An O atom (bonded to N, and to Mo of the surface) of intact adsorbed Co(CO)3(NO) on adsorbate-free Mo(110) (coverage 0.89 × 10¹⁴ cm⁻²) was studied in RPBE ΔSCF on r2SCAN+rVV10 geometries (remark: not checked against measurements), where its ΔBE(O 1s) vs. O bonded to N in Co(CO)3(NO)(g) (adsorbate-free surface work function Φ added) equals -5.07 eV.
Within transition-state theory on HSE06-D3(BJ)//r2SCAN+rVV10 with a ωB97M-V cluster correction, the etch step (*Ge)2(*GeF)GeF + HCl(g) → (*Ge)2GeClF + *GeHF (HCl breaking the Ge-Ge dimer bond) on Ge(100)-(2×1), with one F on each dimer atom (1.28 nm² cell) (remark: r2SCAN+rVV10 missed its lab check on barriers) is found to have a decadic logarithm of the barrier-crossing frequency per vacant site in s⁻¹ from the gas at 1 Torr and 25 °C of -13.0, a decadic logarithm of the barrier-crossing frequency per vacant site in s⁻¹ from the gas at 1 Torr and 250 °C of -6.0, a decadic logarithm of the barrier-crossing frequency per vacant site in s⁻¹ from the gas at 1 Torr and 600 °C of -2.1, a log10 of the elementary-step rate constant in s⁻¹ from the adsorbed state at T = 25 °C of -7.8, a log10 of the elementary-step rate constant in s⁻¹ from the adsorbed state at T = 250 °C of 1.1 and a log10 of the elementary-step rate constant in s⁻¹ from the adsorbed state at T = 600 °C of 5.8.
(0001)-oriented wurtzite-type AlN between Ru(0001) electrodes at zero bias (8 cation planes thick, hcp Ru strained to fit the film, abrupt single-domain model, with 1/3 N added for each outermost cation at its top interface, polarized toward the top interface) was studied in PBEsol on r2SCAN+rVV10 geometries (remark: not checked against measurements; includes any change in the interface's reconstruction), where its energy change on adding nitrogen to the stoichiometric interface from N2 at 0 K, no correction applied equals -1.07 eV per N added.
a lone Ni atom adsorbed on Ti(0001) with both in-plane lattice constants expanded by 3% was studied in PBEsol (remark: the adatom is metastable, as it's lower once it enters or rearranges the surface), where its nearest-neighbor Ti distance at the lowest-energy site equals 2.35 Å, its height above the topmost atom of the clean surface at the most stable adsorption site equals 1.59 Å and its adatom local spin magnetic moment, magnitude, by Hirshfeld analysis at the energetically most favorable site equals 0.01 μ_B.